Simulation summary

r²SCAN run on hexagonal Ba3SrGa3 (space group P63/mmc) (remark: metallic, and in good metals electrons carry most of the heat) finished: ratio of bulk to shear moduli (K/G) = 1.84, longitudinal sound velocity vL = 2.83 km/s, transverse elastic wave velocity vt = 1.59 km/s, Debye sound velocity vD = 1.77 km/s, Debye temp. = 162 K, minimum lattice thermal conductivity = 0.31 W/m·K
r²SCAN run on monoclinic Ca5Au4 (space group P21/c) (remark: metallic, and in good metals electrons carry most of the heat) finished: ratio of bulk to shear moduli (K/G) = 2.69, longitudinal sound velocity vL = 3.13 km/s, transverse elastic wave velocity vt = 1.56 km/s, Debye sound velocity vD = 1.75 km/s, Debye temp. = 175 K, minimum lattice thermal conductivity = 0.39 W/m·K
r2SCAN+U run on triclinic FeV2(PO4)3 (space group P-1) finished: ratio of bulk to shear moduli (K/G) = 2.82, longitudinal sound velocity vL = 7.95 km/s, transverse elastic wave velocity vt = 3.90 km/s, Debye sound velocity vD = 4.38 km/s, Debye temp. = 569 K, minimum lattice thermal conductivity = 1.7 W/m·K
r²SCAN run on rhombohedral Ca4PdPt2 (space group R-3m) (remark: metallic, and in good metals electrons carry most of the heat) finished: ratio of bulk to shear moduli (K/G) = 2.19, longitudinal sound velocity vL = 3.74 km/s, transverse elastic wave velocity vt = 1.99 km/s, Debye sound velocity vD = 2.23 km/s, Debye temp. = 230 K, minimum lattice thermal conductivity = 0.52 W/m·K
r²SCAN run on SrCaNF (space group R3m) finished: ratio of bulk to shear moduli (K/G) = 1.72, longitudinal sound velocity vL = 5.46 km/s, transverse elastic wave velocity vt = 3.13 km/s, Debye sound velocity vD = 3.47 km/s, Debye temp. = 402 K, minimum lattice thermal conductivity = 0.98 W/m·K
r²SCAN run on Li3Al(BO3)2 (space group P-1) finished: ratio of bulk to shear moduli (K/G) = 1.71, longitudinal sound velocity vL = 7.38 km/s, transverse elastic wave velocity vt = 4.23 km/s, Debye sound velocity vD = 4.70 km/s, Debye temp. = 661 K, minimum lattice thermal conductivity = 2.0 W/m·K
r²SCAN run on La3TaO7 (space group P-1) finished: ratio of bulk to shear moduli (K/G) = 2.13, longitudinal sound velocity vL = 5.85 km/s, transverse elastic wave velocity vt = 3.14 km/s, Debye sound velocity vD = 3.51 km/s, Debye temp. = 421 K, minimum lattice thermal conductivity = 1.1 W/m·K
r2SCAN+rVV10 run on rhombohedral MgSn4Se5 (space group R-3m) (remark: metallic, and in good metals electrons carry most of the heat) finished: ratio of bulk to shear moduli (K/G) = 1.89, longitudinal sound velocity vL = 4.13 km/s, transverse elastic wave velocity vt = 2.30 km/s, Debye sound velocity vD = 2.56 km/s, Debye temp. = 258 K, minimum lattice thermal conductivity = 0.56 W/m·K
r²SCAN run on trigonal LaBiO2S (space group P3m1) finished: ratio of bulk to shear moduli (K/G) = 2.39, longitudinal sound velocity vL = 4.76 km/s, transverse elastic wave velocity vt = 2.47 km/s, Debye sound velocity vD = 2.76 km/s, Debye temp. = 307 K, minimum lattice thermal conductivity = 0.75 W/m·K
r²SCAN run on hexagonal ErMgAg (space group P-62m) (remark: metallic, and in good metals electrons carry most of the heat) finished: ratio of bulk to shear moduli (K/G) = 3.28, longitudinal sound velocity vL = 3.53 km/s, transverse elastic wave velocity vt = 1.64 km/s, Debye sound velocity vD = 1.85 km/s, Debye temp. = 194 K, minimum lattice thermal conductivity = 0.47 W/m·K
r²SCAN run on monoclinic Nb6P2N (space group C2/m) (remark: metallic, and in good metals electrons carry most of the heat) finished: ratio of bulk to shear moduli (K/G) = 2.05, longitudinal sound velocity vL = 6.84 km/s, transverse elastic wave velocity vt = 3.71 km/s, Debye sound velocity vD = 4.14 km/s, Debye temp. = 500 K, minimum lattice thermal conductivity = 1.3 W/m·K
r²SCAN run on hexagonal BaCdOS (space group P63mc) finished: ratio of bulk to shear moduli (K/G) = 2.53, longitudinal sound velocity vL = 4.06 km/s, transverse elastic wave velocity vt = 2.07 km/s, Debye sound velocity vD = 2.32 km/s, Debye temp. = 239 K, minimum lattice thermal conductivity = 0.55 W/m·K
r2SCAN+rVV10 run on triclinic C16H20FeN14S2 (space group P-1) finished: ratio of bulk to shear moduli (K/G) = 2.26, longitudinal sound velocity vL = 4.18 km/s, transverse elastic wave velocity vt = 2.21 km/s, Debye sound velocity vD = 2.47 km/s, Debye temp. = 344 K, minimum lattice thermal conductivity = 1.0 W/m·K
r²SCAN run on monoclinic Sr3ZnSn3 (space group C2/m) (remark: metallic, and in good metals electrons carry most of the heat) finished: ratio of bulk to shear moduli (K/G) = 1.44, longitudinal sound velocity vL = 3.79 km/s, transverse elastic wave velocity vt = 2.27 km/s, Debye sound velocity vD = 2.52 km/s, Debye temp. = 238 K, minimum lattice thermal conductivity = 0.47 W/m·K
r²SCAN run on trigonal Ca10(O2)(PO4)6 (space group P-3) finished: ratio of bulk to shear moduli (K/G) = 1.93, longitudinal sound velocity vL = 7.09 km/s, transverse elastic wave velocity vt = 3.92 km/s, Debye sound velocity vD = 4.37 km/s, Debye temp. = 563 K, minimum lattice thermal conductivity = 1.6 W/m·K
r2SCAN+rVV10 run on pyrite-type CdSe2 (space group Pa-3) finished: ratio of bulk to shear moduli (K/G) = 2.69, longitudinal sound velocity vL = 3.84 km/s, transverse elastic wave velocity vt = 1.92 km/s, Debye sound velocity vD = 2.15 km/s, Debye temp. = 221 K, minimum lattice thermal conductivity = 0.51 W/m·K
r²SCAN run on V2Te2O9 (space group P21/c) finished: ratio of bulk to shear moduli (K/G) = 1.19, longitudinal sound velocity vL = 3.90 km/s, transverse elastic wave velocity vt = 2.46 km/s, Debye sound velocity vD = 2.70 km/s, Debye temp. = 338 K, minimum lattice thermal conductivity = 0.87 W/m·K
r²SCAN run on Ba2YO4 (space group I4/mmm) finished: ratio of bulk to shear moduli (K/G) = 2.16, longitudinal sound velocity vL = 5.12 km/s, transverse elastic wave velocity vt = 2.74 km/s, Debye sound velocity vD = 3.06 km/s, Debye temp. = 345 K, minimum lattice thermal conductivity = 0.85 W/m·K
r²SCAN run on MgW2Ir3 (space group P4/mmm) (remark: metallic, and in good metals electrons carry most of the heat) finished: ratio of bulk to shear moduli (K/G) = 1.67, longitudinal sound velocity vL = 4.98 km/s, transverse elastic wave velocity vt = 2.87 km/s, Debye sound velocity vD = 3.19 km/s, Debye temp. = 386 K, minimum lattice thermal conductivity = 0.98 W/m·K
r²SCAN run on tetragonal V2Pt9Al (space group P4/mmm) (remark: metallic, and in good metals electrons carry most of the heat) finished: ratio of bulk to shear moduli (K/G) = 2.40, longitudinal sound velocity vL = 4.72 km/s, transverse elastic wave velocity vt = 2.44 km/s, Debye sound velocity vD = 2.74 km/s, Debye temp. = 332 K, minimum lattice thermal conductivity = 0.89 W/m·K
r²SCAN run on cubic Ba2IrTaO6 (space group Fm-3m) finished: ratio of bulk to shear moduli (K/G) = 1.95, longitudinal sound velocity vL = 5.86 km/s, transverse elastic wave velocity vt = 3.23 km/s, Debye sound velocity vD = 3.60 km/s, Debye temp. = 452 K, minimum lattice thermal conductivity = 1.2 W/m·K
r²SCAN run on Ba2B2O5 (space group P-1) finished: ratio of bulk to shear moduli (K/G) = 2.85, longitudinal sound velocity vL = 4.13 km/s, transverse elastic wave velocity vt = 2.02 km/s, Debye sound velocity vD = 2.27 km/s, Debye temp. = 269 K, minimum lattice thermal conductivity = 0.72 W/m·K
r²SCAN run on tetragonal Rh2SbO6 (space group P42/mnm) (remark: metallic, and in good metals electrons carry most of the heat) finished: ratio of bulk to shear moduli (K/G) = 2.45, longitudinal sound velocity vL = 7.23 km/s, transverse elastic wave velocity vt = 3.72 km/s, Debye sound velocity vD = 4.16 km/s, Debye temp. = 559 K, minimum lattice thermal conductivity = 1.7 W/m·K
r²SCAN run on cubic Hf2CuZn (space group Fm-3m) (remark: metallic, and in good metals electrons carry most of the heat) finished: ratio of bulk to shear moduli (K/G) = 2.87, longitudinal sound velocity vL = 4.05 km/s, transverse elastic wave velocity vt = 1.97 km/s, Debye sound velocity vD = 2.22 km/s, Debye temp. = 255 K, minimum lattice thermal conductivity = 0.67 W/m·K